First-principles data

DFT (PBEsol) gives rubidium dibromoiodate (R-3m, no. 166) (+1.2% axial strain in the [0001] direction) a hole effective mass (harmonic mean over directions) of 1.907 m0, a total energy per atom referenced to zero strain of 0.194 meV atom⁻¹ and a uniaxial stress (tension positive) of 0.102 GPa. DFT (PBEsol) predicts that CuZn2AlTe4 (Aem2) (remark: doubtful) has a hole effective mass (harmonic mean over directions) of 0.212 m0. HSE06+D3 predicts that Kr (Im-3m) (at 2 GPa) (remark: doubtful) has a hole effective mass (harmonic mean over directions) of 1.456 m0. PBEsol+D3 predicts that Rb₂GeClBr₅ (I4mm, no. 107) (ε_biax = +1.6% in the (001) plane) (remark: doubtful) has a hole effective mass (harmonic mean over directions) of 1.334 m0. vdW-DF-cx predicts that Au2AsPS8 (P-4) has a hole effective mass (harmonic mean over directions) of 1.166 m0. DFT (r2SCAN) gives KNbO3 (Amm2) (+1.5% shear strain between [001] and [100]) (remark: doubtful) a hole effective mass (harmonic mean over directions) of 1.611 m0. r2SCAN+rVV10+SOC gives PbGeBr₄ (P2/m, no. 10) (remark: doubtful) a hole effective mass (harmonic mean over directions) of 1.019 m0. vdW-DF-cx gives MgZn₅O₆ (C222, no. 21) a hole effective mass (harmonic mean over directions) of 0.573 m0. DFT (PBEsol) gives BaBe2CdB2O6F2 (P-3) (remark: doubtful) a hole effective mass (harmonic mean over directions) of 1.913 m0. DFT (r2SCAN) predicts that YCuTe₂ (P-3m1, no. 164) has a hole effective mass (harmonic mean over directions) of 0.262 m0, a G_VRH of 19.21 GPa, a Young's modulus E in the Hill approximation of 51.79 GPa, an elastic stiffness c11 of 92.19 GPa and an elastic stiffness c12 of 34.08 GPa. DFT (r2SCAN) gives Mg₂SbP₃ (Cmc2₁, no. 36) a hole effective mass (harmonic mean over directions) of 0.368 m0, a G_VRH of 24.30 GPa, a Young's modulus E in the Hill approximation of 64.02 GPa, a VRH Poisson's ratio of 0.317 and an isotropic aggregate VP of 5.569 km s⁻¹. rMS-RPBEl predicts that Ge₃S₅Se (R3, no. 146) has a hole effective mass (harmonic mean over directions) of 0.498 m0. SCAN gives GaSe2 (P1) (+0.8% uniaxial strain along [100]) (remark: doubtful) a hole effective mass (harmonic mean over directions) of 1.317 m0. DFT (PBEsol) gives MgHgZn₂TeSe₃ (Cm, no. 8) (+3% biaxial (001) strain at constant perpendicular cell length) a hole effective mass (harmonic mean over directions) of 0.191 m0, a total energy per atom referenced to zero strain of 14.75 meV atom⁻¹ and a half-trace of the in-plane stress tensor (compression negative) of 2.928 GPa. HLE17 gives Sr₂HfPbO₆ (R3, no. 146) (remark: doubtful) a hole effective mass (harmonic mean over directions) of 2.407 m0. MVS predicts that C6H4S4 (P-1) (at 4.5 GPa) has a hole effective mass (harmonic mean over directions) of 1.580 m0. WC predicts that B₂SbAs (Cm, no. 8) (+1% axial strain in the [100] direction) has a hole effective mass (harmonic mean over directions) of 0.280 m0, a total energy per atom referenced to zero strain of 1.168 meV atom⁻¹ and a uniaxial stress (tension positive) of 2.311 GPa. DFT (PBEsol) predicts that LuAgSe₂ (P-42₁m, no. 113) has a hole effective mass (harmonic mean over directions) of 0.465 m0, a G_VRH of 31.05 GPa, a Young's modulus E in the Hill approximation of 79.87 GPa, an elastic stiffness c11 of 97.81 GPa and an elastic stiffness c12 of 45.38 GPa. DFT (LDA) predicts that Ba₂CdSb₂ (Cmc2₁, no. 36) has a hole effective mass (harmonic mean over directions) of 0.210 m0. DFT (r2SCAN) gives KAgCrO₄ (I-4, no. 82) (remark: doubtful: it relaxed to a cell whose proportions differ from the given one's by over 8%) a hole effective mass (harmonic mean over directions) of 4.151 m0. r2SCAN+D3(BJ) predicts that Nb₂Re₂S₇Te (Pm, no. 6) (+0.5% axial strain in the [010] direction) has a hole effective mass (harmonic mean over directions) of 1.004 m0, a total energy per atom referenced to zero strain of 0.296 meV atom⁻¹ and a uniaxial stress (tension positive) of 0.977 GPa. DFT (r2SCAN) predicts that indium(II) sulfide (Pnnm, no. 58) has a hole effective mass (harmonic mean over directions) of 0.554 m0. DFT (PBEsol) gives LiAgPb₂Te₂F₂ (P-4m2, no. 115) (remark: doubtful) a hole effective mass (harmonic mean over directions) of 0.718 m0. HLE17 gives Zn₂STe (I-42d, no. 122) a hole effective mass (harmonic mean over directions) of 0.459 m0.